Within r2SCAN, orthorhombic ZnBe(CN2)2 (space group I212121, orthorhombic) is found to have an average volume per atom of 11.2 Å³ per atom.

Within HSE06 with spin-orbit coupling where it matters, averaged at 300 K, over all directions, hexagonal CaMg2Te3 (space group P63/mmc, hexagonal) is found to have a direction-averaged hole mass from HSE06 of 0.67 m₀.

Within r2SCAN, monoclinic Li8PbCd3Sn4S15 (space group Pm, monoclinic) is found to have an average volume per atom of 23.6 Å³ per atom.

tetragonal Co12Ni9Te4 (space group P4mm, tetragonal) was studied in r2SCAN, where its ΔH_f equals -0.02 eV atom⁻¹.

A (101)-oriented surface of orthorhombic BeZn5P4 (space group Pmmn, orthorhombic) was studied in r2SCAN, where its valence band maximum below the vacuum level equals 4.65 eV.

monoclinic LiCa5V3O9 (space group C2/m, monoclinic) was studied in HSE06, where its calculated bandgap energy equals 2.14 eV.

Within r2SCAN, hexagonal TiFeSb (space group P63mc, hexagonal) is found to have an average volume per atom of 17.2 Å³ per atom.

The (10-1) surface of Sr4Cu3Sb4S12 (space group P1) was studied in r2SCAN+rVV10, where its E_surf equals 0.48 J/m2.

The (110) surface of LiLaPd6B (space group F-43m) was studied in r2SCAN, where its E_surf equals 1.39 J/m2.

orthorhombic OsBeSi (space group Pnma, orthorhombic) was studied in r2SCAN, where its incompressibility equals 247 GPa.

Ca15Sc(BO3)(SeO3)15 (space group P1) was studied in r2SCANh, where its magnetic moment per atom equals 0.00 μB per atom.

trigonal Hf4TlC2Bi3 (space group P-3m1, trigonal) was studied in r2SCAN (remark: the magnetic order is undecided), where its site magnetic moment (max.) equals 0.05 μB, its magnetization equals 0.04 T and its absolute value of the spin polarization at E_F equals 41 %.